First-principles data

We ran BEEF-vdW on rev-vdW-DF2 geometries on an ordered monolayer of the phosphonic acid C6H7O3P (R-PO(OH)2 → RPO3* + H2, R = phenyl) on bare Ir(111) (3.93 molecules per nm², 2 per cell) (remark: not checked against measurements) and found that its work function of the uncoated surface is 5.73 eV.
When an ordered monolayer of the carboxylic acid C11H5F17O2 (R-COOH → RCOO* + ½ H2, R = 1H,1H,2H,2H-perfluorodecyl) on bare WC(0001), ending in W (2.28 molecules per nm², 1 per cell) is calculated with rev-vdW-DF2 (remark: not checked against measurements), the work function of the uncoated surface is 5.13 eV.
When an ordered monolayer of the phosphonic acid C18H39O3P (R-PO(OH)2 → RPO3H* + ½ H2, R = octadecyl) on Ta-terminated (0001) face of θ-TaN (3.84 × 10¹⁴ molecules/cm², 2 per cell) is calculated with BEEF-vdW on rev-vdW-DF2 geometries (remark: not checked against measurements), the work function of the uncoated surface is 5.25 eV.
When an ordered monolayer of the alkyne C12H5F17 (R-C≡CH → RCC* + ½ H2, R = 1H,1H,2H,2H-perfluorodecyl) on clean aluminum (111) surface (2.42 × 10¹⁴ molecules/cm², 1 per cell) is calculated with BEEF-vdW on rev-vdW-DF2 geometries (remark: not checked against measurements), the work function of the uncoated surface is 4.27 eV.
When an ordered monolayer of the thiol C11H24OS (R-SH → RS* + ½ H2, R = 11-hydroxyundecyl) on clean silver (111) surface (3.97 × 10¹⁴ molecules/cm², 2 per cell) is calculated with optB88-vdW on rev-vdW-DF2 geometries (remark: not checked against measurements; noisy by about 0.05 eV), the work function of the uncoated surface is 4.81 eV.
When an ordered monolayer of the carboxylic acid C12H22O2 (R-COOH → RCOO* + ½ H2, R = undec-10-enyl) on bare W(110) (4.04 molecules per nm², 2 per cell) is calculated with BEEF-vdW on rev-vdW-DF2 geometries (remark: not checked against measurements), the work function of the uncoated surface is 5.07 eV.
When an ordered monolayer of the phosphonic acid C6H2F5O3P (R-PO(OH)2 → RPO3H* + ½ H2, R = pentafluorophenyl) on bare Rh(111) (3.22 molecules per nm², 2 per cell) is calculated with optB88-vdW on rev-vdW-DF2 geometries (remark: not checked against measurements; noisy by about 0.05 eV), the work function of the uncoated surface is 5.45 eV.
We ran optB88-vdW on rev-vdW-DF2 geometries on an ordered monolayer of the carboxylic acid C7HF5O2 (R-COOH → RCOO* + ½ H2, R = pentafluorophenyl) on bare (110)-oriented NiAl surface (4.33 × 10¹⁴ molecules/cm², 2 per cell) (remark: not checked against measurements; noisy by about 0.05 eV) and found that its work function of the uncoated surface is 4.88 eV.
When an ordered monolayer of the amine C12H27N (R-NH2 → RNH2*, R = dodecyl) on bare (110)-oriented RuO2 surface (5.1 × 10¹⁴ molecules/cm², 2 per cell) is calculated with rev-vdW-DF2 (remark: not checked against measurements; r2SCAN+rVV10's magnetism here may be an artefact), the work function of the uncoated surface is 5.69 eV.
We ran optB88-vdW on rev-vdW-DF2 geometries on an ordered monolayer of the thiol C12H26S (R-SH → RS* + ½ H2, R = dodecyl) on clean nickel (111) surface (5.5 × 10¹⁴ molecules/cm², 2 per cell) (remark: not checked against measurements; noisy by about 0.05 eV) and found that its work function of the uncoated surface is 5.39 eV.
When an ordered monolayer of the phosphonic acid C6H2F5O3P (R-PO(OH)2 → RPO3H* + ½ H2, R = pentafluorophenyl) on clean platinum (111) surface (3.75 × 10¹⁴ molecules/cm², 2 per cell) is calculated with r2SCAN+rVV10 on rev-vdW-DF2 geometries (remark: not checked against measurements), the work function of the uncoated surface is 5.84 eV.
When an ordered monolayer of the phosphonic acid C12H24F3O3P (R-PO(OH)2 → RPO3H* + ½ H2, R = 12,12,12-trifluorododecyl) on clean copper (100) surface (3.16 × 10¹⁴ molecules/cm², 1 per cell) is calculated with optB88-vdW on rev-vdW-DF2 geometries (remark: not checked against measurements; noisy by about 0.05 eV), the work function of the uncoated surface is 4.85 eV.